formula, symmetry, case, theory, remark, highest-frequency Γ mode without LO–TO splitting [1/cm]
cubic Mg2OsH6, Fm-3m, +2% (111) biaxial strain, optB88-vdW, without LO-TO splitting, 2067